Calculated properties

Ta7S12 (P-31m)
functional: r2SCAN+rVV10
non-dispersion part of the exfoliation energy: 5.9 meV/Å²